Calculated properties

With HSE06 on r²SCAN+rVV10 geometries, we obtain for arsenic-doped 2H-WSe2 (P63/mmc) at a doping level of 6.7×10²⁰ atoms/cm³ (2.08% Se-site substitution) (neutral dopants periodically arranged in the layered bulk, cell fixed to the undoped r2SCAN+rVV10 one, spin-orbit interaction omitted) (remark: not checked against measurements; the sampled k-points may miss some valleys) a penetration of the Fermi level into the valence band of 0.291 eV and a conduction band edge energy measured from the Fermi level of 1.697 eV.

With LAK on r²SCAN geometries, we obtain for In-doped Ge (Fd-3m, 6.8×10²⁰ cm⁻³, 1.56 at.% substitutional In) (periodic arrangement of neutral dopant atoms, undoped bulk r2SCAN cell dimensions, without spin-orbit coupling, E_CBM evaluated at L) (remark: not checked against measurements) an E_VBM − E_F of the pure host at equal hole concentration with a homogeneous compensating background charge of 0.321 eV.

Calculations on F-43m InP containing 3.1×10²⁰ cm⁻³ of C_P defects (1.56% of P sites) (ordered neutral dopants, r2SCAN+rVV10 lattice parameters of the pristine host, spin-orbit coupling neglected) with TASK on r²SCAN geometries (remark: not checked against measurements) yield an E_VBM − E_F of the pure host at equal hole concentration with a homogeneous compensating background charge of 0.116 eV.

Calculations on C-doped GaAs (F-43m, 6.25% of As sites substituted, 1.4×10²¹ cm⁻³) (without spin-orbit coupling, periodic arrangement of neutral dopant atoms, undoped bulk r2SCAN cell dimensions) with LAK on r²SCAN geometries (remark: not checked against measurements) yield an E_VBM − E_F of the pure host at equal hole concentration with a homogeneous compensating background charge of 0.340 eV.

Calculations on Tl-doped SiGe (F-43m, 6.25% of Ge sites substituted, 1.5×10²¹ cm⁻³) (ordered alloy, periodic dopants in charge state q = 0, undoped lattice parameters from r2SCAN, w/o SOC) with r2SCAN (remark: not checked against measurements) yield a penetration of the Fermi level into the valence band of 0.404 eV and a conduction band edge energy measured from the Fermi level of 0.983 eV.

With LAK on r²SCAN geometries, we obtain for SiGe (F-43m) with Ga on 0.926% of the Ge sites (2.2×10²⁰ cm⁻³) (ordered alloy, periodic array of neutral dopants, at the undoped r2SCAN lattice, no spin-orbit coupling) (remark: not checked against measurements) a rigid-band E_V − E_F of the undoped host at the same hole density of 0.134 eV and an electronic density of states at E_F from the undoped band structure, held rigid with the same number of valence band holes of 2.5e+21 per eV per cm³.

With r2SCAN, we obtain for hexagonal SiC (4H, P6₃mc) with 1.0×10²¹ Ga atoms/cm³ occupying 2.08% of the Si positions (periodic supercell, dopant charge state q = 0, h site next to 4 C, undoped r2SCAN cell parameters, site point group 3m, SOC not included) (remark: not checked against measurements; another form is close in energy, and other methods may prefer it) a rigid-band E_V − E_F of the undoped host at the same hole density of 0.163 eV and an electronic density of states at E_F from the undoped band structure, held rigid with the same number of valence band holes of 9.3e+21 per eV per cm³.

Calculations on niobium-doped 2H-WSe2 (P63/mmc) at a doping level of 3.2×10²⁰ atoms/cm³ (2% W-site substitution) (neutral dopants periodically arranged in the layered bulk, cell fixed to the undoped r2SCAN+rVV10 one, spin-orbit interaction omitted) with TASK on r²SCAN+rVV10 geometries (remark: not checked against measurements; the sampled k-points may miss some valleys) yield an E_VBM − E_F of the pure host at equal hole concentration with a homogeneous compensating background charge of 0.210 eV.

With HSE06 on r²SCAN geometries, we obtain for heavily beryllium-doped GaN (P63mc, 2.78% of the gallium replaced, 1.2×10²¹ dopant atoms/cm³) (without spin-orbit coupling, periodic arrangement of neutral dopant atoms, undoped bulk r2SCAN cell dimensions) (remark: not checked against measurements) a penetration of the Fermi level into the valence band of 0.172 eV and a conduction band edge energy measured from the Fermi level of 3.303 eV.

Calculations on Zn-doped InAs (F-43m, 6.25% of In sites substituted, 1.1×10²¹ cm⁻³) (ordered neutral dopants, r2SCAN+rVV10 lattice parameters of the pristine host, spin-orbit coupling neglected) with TASK on r²SCAN geometries (remark: not checked against measurements) yield a rigid-band E_V − E_F of the undoped host at the same hole density of 0.292 eV and an electronic density of states at E_F from the undoped band structure, held rigid with the same number of valence band holes of 6.1e+21 per eV per cm³.

Calculations on In-doped Si (Fd-3m, 7.7×10²⁰ cm⁻³, 1.56 at.% substitutional In) (without spin-orbit coupling, periodic arrangement of neutral dopant atoms, undoped bulk r2SCAN cell dimensions) with LAK on r²SCAN geometries (remark: not checked against measurements) yield a rigid-band E_V − E_F of the undoped host at the same hole density of 0.254 eV and an electronic density of states at E_F from the undoped band structure, held rigid with the same number of valence band holes of 4.8e+21 per eV per cm³.

With LAK on r²SCAN geometries, we obtain for GaAs (F-43m) with Mg on 3.12% of the Ga sites (6.9×10²⁰ cm⁻³) (periodic array of neutral dopants, at the undoped r2SCAN lattice, no spin-orbit coupling) (remark: not checked against measurements) a rigid-band E_V − E_F of the undoped host at the same hole density of 0.222 eV and an electronic density of states at E_F from the undoped band structure, held rigid with the same number of valence band holes of 4.9e+21 per eV per cm³.

Calculations on F-43m InAs containing 2.8×10²⁰ cm⁻³ of Zn_In defects (1.56% of In sites) (ordered neutral dopants, r2SCAN+rVV10 lattice parameters of the pristine host, spin-orbit coupling neglected) with LAK on r²SCAN geometries (remark: not checked against measurements) yield a rigid-band E_V − E_F of the undoped host at the same hole density of 0.111 eV and an electronic density of states at E_F from the undoped band structure, held rigid with the same number of valence band holes of 3.8e+21 per eV per cm³.

Calculations on 2H-WSe2 (P63/mmc) with 6.25% of the Se atoms replaced by P (2.0×10²¹ cm⁻³) (neutral dopants periodically arranged in the layered bulk, cell fixed to the undoped r2SCAN+rVV10 one, spin-orbit interaction omitted) with LAK on r²SCAN+rVV10 geometries (remark: not checked against measurements; the sampled k-points may miss some valleys) yield an E_VBM − E_F of the pure host at equal hole concentration with a homogeneous compensating background charge of 0.478 eV.

Calculations on F-43m InAs containing 5.6×10²⁰ cm⁻³ of Be_In defects (3.12% of In sites) (ordered neutral dopants, r2SCAN+rVV10 lattice parameters of the pristine host, spin-orbit coupling neglected) with HSE06 on r²SCAN geometries (remark: not checked against measurements) yield an E_VBM − E_F of the pure host at equal hole concentration with a homogeneous compensating background charge of 0.193 eV.

Calculations on 4H-SiC (P63mc) with B on 0.781% of the Si sites (3.8×10²⁰ cm⁻³) (periodic array of neutral dopants, site beside 4 C (hexagonal), at the undoped r2SCAN lattice, site symmetry 3m, no spin-orbit coupling) with TASK on r²SCAN geometries (remark: not checked against measurements; another form is close in energy, and other methods may prefer it) yield an E_VBM − E_F of the pure host at equal hole concentration with a homogeneous compensating background charge of 0.087 eV.

With TASK on r²SCAN geometries, we obtain for F-43m SiGe containing 2.2×10²⁰ cm⁻³ of Ga_Si defects (0.926% of Si sites) (ordered alloy, periodic dopants in charge state q = 0, undoped lattice parameters from r2SCAN, w/o SOC) (remark: not checked against measurements) a rigid-band E_V − E_F of the undoped host at the same hole density of 0.153 eV and an electronic density of states at E_F from the undoped band structure, held rigid with the same number of valence band holes of 2.2e+21 per eV per cm³.

Calculations on F-43m InP containing 7.3×10²⁰ cm⁻³ of Ge_P defects (3.7% of P sites) (ordered neutral dopants, r2SCAN+rVV10 lattice parameters of the pristine host, spin-orbit coupling neglected) with TASK on r²SCAN geometries (remark: not checked against measurements) yield an E_VBM − E_F of the pure host at equal hole concentration with a homogeneous compensating background charge of 0.204 eV.

Calculations on F-43m InP containing 3.1×10²⁰ cm⁻³ of Be_In defects (1.56% of In sites) (ordered neutral dopants, r2SCAN+rVV10 lattice parameters of the pristine host, spin-orbit coupling neglected) with LAK on r²SCAN geometries (remark: not checked against measurements) yield a rigid-band E_V − E_F of the undoped host at the same hole density of 0.106 eV and an electronic density of states at E_F from the undoped band structure, held rigid with the same number of valence band holes of 4.4e+21 per eV per cm³.

Calculations on 4H-SiC (P63mc) with Al on 0.781% of the Si sites (3.8×10²⁰ cm⁻³) (periodic array of neutral dopants, site beside 4 C (hexagonal), at the undoped r2SCAN lattice, site symmetry 3m, no spin-orbit coupling) with r2SCAN (remark: not checked against measurements; another form is close in energy, and other methods may prefer it) yield a penetration of the Fermi level into the valence band of 0.072 eV and a conduction band edge energy measured from the Fermi level of 2.636 eV.

Calculations on tantalum-doped 2H-WSe2 (P63/mmc) at a doping level of 6.7×10²⁰ atoms/cm³ (4.17% W-site substitution) (neutral dopants periodically arranged in the layered bulk, cell fixed to the undoped r2SCAN+rVV10 one, spin-orbit interaction omitted) with r²SCAN on r²SCAN+rVV10 geometries (remark: not checked against measurements; the sampled k-points may miss some valleys) yield an E_VBM − E_F of the pure host at equal hole concentration with a homogeneous compensating background charge of 0.293 eV.

Calculations on heavily zinc-doped GaN (P63mc, 2.78% of the gallium replaced, 1.2×10²¹ dopant atoms/cm³) (without spin-orbit coupling, periodic arrangement of neutral dopant atoms, undoped bulk r2SCAN cell dimensions) with LAK on r²SCAN geometries (remark: not checked against measurements) yield a rigid-band E_V − E_F of the undoped host at the same hole density of 0.159 eV and an electronic density of states at E_F from the undoped band structure, held rigid with the same number of valence band holes of 1.2e+22 per eV per cm³.

Calculations on InAs (F-43m) with C on 3.7% of the As sites (6.6×10²⁰ cm⁻³) (periodic array of neutral dopants, at the undoped r2SCAN+rVV10 lattice, no spin-orbit coupling) with LAK on r²SCAN geometries (remark: not checked against measurements) yield a penetration of the Fermi level into the valence band of 0.184 eV and a conduction band edge energy measured from the Fermi level of 0.636 eV.

Calculations on GaAs (F-43m) with Mg on 3.7% of the Ga sites (8.1×10²⁰ cm⁻³) (periodic array of neutral dopants, at the undoped r2SCAN lattice, no spin-orbit coupling) with TASK on r²SCAN geometries (remark: not checked against measurements) yield a penetration of the Fermi level into the valence band of 0.243 eV and a conduction band edge energy measured from the Fermi level of 1.783 eV.

With LAK on r²SCAN+rVV10 geometries, we obtain for 2H-MoSe2 (P63/mmc) with Nb on 2% of the Mo sites (3.2×10²⁰ cm⁻³) (bulk layered crystal, periodic array of neutral dopants, at the undoped r2SCAN+rVV10 lattice, no spin-orbit coupling) (remark: not checked against measurements) an E_VBM − E_F of the pure host at equal hole concentration with a homogeneous compensating background charge of 0.182 eV.

With r2SCAN, we obtain for InP (F-43m) with Si on 1.56% of the P sites (3.1×10²⁰ cm⁻³) (periodic array of neutral dopants, at the undoped r2SCAN+rVV10 lattice, no spin-orbit coupling) (remark: not checked against measurements) a rigid-band E_V − E_F of the undoped host at the same hole density of 0.112 eV and an electronic density of states at E_F from the undoped band structure, held rigid with the same number of valence band holes of 4.2e+21 per eV per cm³.

Calculations on cubic SiC (3C, F-43m) with 6.25% of the silicon atoms replaced by gallium (3.0×10²¹ cm⁻³) (without spin-orbit coupling, periodic arrangement of neutral dopant atoms, undoped bulk r2SCAN cell dimensions) with TASK on r²SCAN geometries (remark: not checked against measurements) yield an E_VBM − E_F of the pure host at equal hole concentration with a homogeneous compensating background charge of 0.273 eV.

With LAK on r²SCAN+rVV10 geometries, we obtain for 2H-phase WS2 (P63/mmc) with 2% V-for-W substitution (dopant concentration 3.7×10²⁰ cm⁻³) (neutral dopants periodically arranged in the layered bulk, cell fixed to the undoped r2SCAN+rVV10 one, spin-orbit interaction omitted) (remark: not checked against measurements) a penetration of the Fermi level into the valence band of 0.250 eV and a conduction band edge energy measured from the Fermi level of 1.408 eV.

Calculations on B-doped Si (Fd-3m, 3.9×10²⁰ cm⁻³, 0.781 at.% substitutional B) (without spin-orbit coupling, periodic arrangement of neutral dopant atoms, undoped bulk r2SCAN cell dimensions) with r2SCAN (remark: not checked against measurements) yield an E_VBM − E_F of the pure host at equal hole concentration with a homogeneous compensating background charge of 0.164 eV.

With LAK on r²SCAN geometries, we obtain for F-43m SiGe containing 7.3×10²⁰ cm⁻³ of Ga_Ge defects (3.12% of Ge sites) (ordered alloy, periodic dopants in charge state q = 0, undoped lattice parameters from r2SCAN, w/o SOC) (remark: not checked against measurements) a penetration of the Fermi level into the valence band of 0.281 eV and a conduction band edge energy measured from the Fermi level of 1.341 eV.

With r2SCAN, we obtain for F-43m InP containing 6.1×10²⁰ cm⁻³ of Be_In defects (3.12% of In sites) (ordered neutral dopants, r2SCAN+rVV10 lattice parameters of the pristine host, spin-orbit coupling neglected) (remark: not checked against measurements) a penetration of the Fermi level into the valence band of 0.168 eV and a conduction band edge energy measured from the Fermi level of 1.256 eV.

Calculations on SiGe (F-43m) with B on 3.12% of the Si sites (7.3×10²⁰ cm⁻³) (ordered alloy, periodic array of neutral dopants, at the undoped r2SCAN lattice, no spin-orbit coupling) with TASK on r²SCAN geometries (remark: not checked against measurements) yield a penetration of the Fermi level into the valence band of 0.328 eV and a conduction band edge energy measured from the Fermi level of 1.415 eV.